{"compound": "Ca4N2ClI", "space_group": "R-3m", "system": "+2.4% biaxial strain in the (11-20) plane, other dimensions held", "method": "r2SCAN", "energy relative to the unstrained cell [meV/atom]": 10.07, "mean in-plane stress, positive in tension [GPa]": 3.034}
{"compound": "Ag3SO4F", "space_group": "P-43m", "system": "-3% uniaxial strain along [110]", "method": "LDA", "energy relative to the unstrained cell [meV/atom]": 0.621, "uniaxial stress, positive in tension [GPa]": -0.645}
{"compound": "ceria (ceric oxide)", "space_group": "Fm-3m", "system": "+3% shear strain between [001] and [110]", "method": "PBEsol", "energy relative to the unstrained cell [meV/atom]": 2.210, "shear stress [GPa]": 1.806}
{"compound": "cubic calcium zirconium hexafluoride", "system": "+2.4% biaxial strain in the (001) plane, other dimensions held", "method": "r2SCAN", "energy relative to the unstrained cell [meV/atom]": 10.71, "mean in-plane stress, positive in tension [GPa]": 3.383}
{"compound": "HgZn2CdSSe3", "space_group": "Cm", "system": "+1.5% biaxial strain in the (001) plane", "method": "r2SCAN", "energy relative to the unstrained cell [meV/atom]": 2.596, "mean in-plane stress, positive in tension [GPa]": 1.105}
{"compound": "titanium(IV) oxide(B)", "space_group": "C2/m", "system": "+0.75% shear strain between [001] and [010]", "method": "PBEsol", "energy relative to the unstrained cell [meV/atom]": 0.122, "shear stress [GPa]": 0.441}
{"compound": "Hf3Fe2Ni", "space_group": "P4/mmm", "system": "+3% uniaxial strain along [100], other dimensions held", "method": "PBEsol", "remark": "doubtful", "energy relative to the unstrained cell [meV/atom]": 12.24}
{"compound": "In2GaAlN4", "space_group": "P-42m", "system": "-2% biaxial strain in the (001) plane", "method": "PBEsol", "energy relative to the unstrained cell [meV/atom]": 6.918, "mean in-plane stress, positive in tension [GPa]": -4.148}
{"compound": "ScRuCo2C", "space_group": "P4/mmm", "system": "-2% biaxial strain in the (001) plane", "method": "PET-OMat-S (machine-learned potential)", "energy relative to the unstrained cell [meV/atom]": 13.17, "mean in-plane stress, positive in tension [GPa]": -9.179}
{"compound": "InGa2P2As", "space_group": "I-4m2", "system": "+1.2% biaxial strain in the (001) plane", "method": "GFN1-xTB (tight binding)", "energy relative to the unstrained cell [meV/atom]": 1.881, "mean in-plane stress, positive in tension [GPa]": 1.052}
{"compound": "In6NP2As3", "space_group": "P3m1", "system": "+1% biaxial strain in the (0001) plane", "method": "GFN1-xTB (tight binding)", "energy relative to the unstrained cell [meV/atom]": 1.384, "mean in-plane stress, positive in tension [GPa]": 0.917}
{"compound": "IrNi5", "space_group": "Cmmm", "system": "-2.25% biaxial strain in the (010) plane", "method": "SevenNet-l3i5 (machine-learned potential)", "energy relative to the unstrained cell [meV/atom]": 9.162, "mean in-plane stress, positive in tension [GPa]": -6.011}
{"compound": "alpha-PbO2-type GeO2", "space_group": "Pbcn", "system": "+5.4% shear strain between [001] and [010]", "method": "PBEsol", "energy relative to the unstrained cell [meV/atom]": 10.42, "shear stress [GPa]": 6.666}
{"compound": "PtS2Cl2", "space_group": "C2/m", "system": "+0.8% uniaxial strain along [010]", "method": "rVV10", "energy relative to the unstrained cell [meV/atom]": 0.400, "uniaxial stress, positive in tension [GPa]": 0.752}
{"compound": "AuIrS2", "space_group": "R-3m", "system": "-2% uniaxial strain along [0001]", "method": "r2SCAN-L", "energy relative to the unstrained cell [meV/atom]": 6.069, "uniaxial stress, positive in tension [GPa]": -4.821}
{"compound": "MgCd2S2Se", "space_group": "I-4m2", "system": "+1.6% biaxial strain in the (001) plane", "method": "r2SCAN", "energy relative to the unstrained cell [meV/atom]": 1.702, "mean in-plane stress, positive in tension [GPa]": 0.695}